{"compound": "WCo₃Si₄", "space_group": "R3, no. 146", "method": "DFT (PBEsol)", "density of states within about 0.2 eV of the Fermi level [states/eV per atom]": 0.747, "shear modulus (Hill average) [GPa]": 95.07, "Young's modulus (Hill average) [GPa]": 248.7, "elastic constant C11 [GPa]": 342.0, "elastic constant C12 [GPa]": 134.5, "elastic constant C13 [GPa]": 159.0}
{"compound": "SnC₅Si₂", "space_group": "Amm2, no. 38", "method": "DFT (r2SCAN)", "density of states within about 0.2 eV of the Fermi level [states/eV per atom]": 0.193}
{"compound": "Li2PdGa", "space_group": "F-43m", "method": "DFT (r2SCAN)", "density of states within about 0.2 eV of the Fermi level [states/eV per atom]": 0.346, "mean Fermi velocity [10⁵ m/s]": 8.985}
{"compound": "NbReSe₂Te₂", "space_group": "P3m1, no. 156", "method": "BEEF-vdW", "density of states within about 0.2 eV of the Fermi level [states/eV per atom]": 0.855, "spin polarisation near the Fermi level [%]": 3.10, "largest spin moment on one atom [μB]": 0.193}
{"compound": "Hf3GaN2", "space_group": "Immm", "method": "DFT-LDA", "density of states within about 0.2 eV of the Fermi level [states/eV per atom]": 0.294}
{"compound": "WInO₄", "space_group": "Cmmm, no. 65", "system": "(001)-plane biaxial strain: +3%", "method": "DFT-LDA", "density of states within about 0.2 eV of the Fermi level [states/eV per atom]": 0.234, "energy relative to the unstrained cell [meV/atom]": 20.42, "mean in-plane stress, positive in tension [GPa]": 9.417}
{"compound": "SrMg₆Al₂", "space_group": "P4/mmm, no. 123", "method": "DFT (r2SCAN)", "density of states within about 0.2 eV of the Fermi level [states/eV per atom]": 0.356}
{"compound": "Ta₄Nb₃", "space_group": "R3̄m, no. 166", "method": "DFT-LDA", "density of states within about 0.2 eV of the Fermi level [states/eV per atom]": 1.362}
{"compound": "SrZrPd₂", "space_group": "P4/mmm, no. 123", "system": "(001)-plane biaxial strain: -0.5%", "method": "PBEsol+SOC", "density of states within about 0.2 eV of the Fermi level [states/eV per atom]": 0.668, "mean Fermi velocity [10⁵ m/s]": 3.935}
{"compound": "BaWF₆", "space_group": "Fm3̄m, no. 225", "system": "+2% strain along [001], no Poisson relaxation", "method": "DFT (r2SCAN)", "remark": "doubtful: the average over energy may be far from the value at the Fermi level itself, and can even change the other way", "density of states within about 0.2 eV of the Fermi level [states/eV per atom]": 1.974}
{"compound": "TaW₅Nb₂", "space_group": "I4/mmm, no. 139", "system": "with the lattice vectors of TaW₅Mo₂", "method": "SCAN+rVV10", "density of states within about 0.2 eV of the Fermi level [states/eV per atom]": 0.409}
{"compound": "TaNbMo8", "space_group": "Cmmm", "method": "hybrid DFT (HSE06)", "density of states within about 0.2 eV of the Fermi level [states/eV per atom]": 0.354}
{"compound": "InGa4Bi5", "space_group": "I-4m2", "system": "on the lattice of InGa4Sb5", "method": "DFT (PBEsol)", "density of states within about 0.2 eV of the Fermi level [states/eV per atom]": 0.082}
{"compound": "BaPdAs", "space_group": "P-6m2", "method": "DFT (r2SCAN)", "density of states within about 0.2 eV of the Fermi level [states/eV per atom]": 0.582, "mean Fermi velocity [10⁵ m/s]": 4.751, "Drude plasma energy (mean over directions) [eV]": 4.287, "Drude plasma energy (in the basal plane) [eV]": 5.176, "Drude plasma energy (along c) [eV]": 1.242, "resistivity times mean free path, ρλ (mean over directions) [10⁻¹⁶ Ω m²]": 18.17}
{"compound": "Sr₂N₂Cl", "space_group": "C2/c, no. 15", "system": "(001)-plane biaxial strain: -1%", "method": "hybrid DFT (HSE06)", "density of states within about 0.2 eV of the Fermi level [states/eV per atom]": 0.124, "energy relative to the unstrained cell [meV/atom]": 0.993, "mean in-plane stress, positive in tension [GPa]": -0.965}
{"compound": "InAlGe₂", "space_group": "P4/mmm, no. 123", "method": "BEEF-vdW", "density of states within about 0.2 eV of the Fermi level [states/eV per atom]": 0.414, "mean Fermi velocity [10⁵ m/s]": 9.792}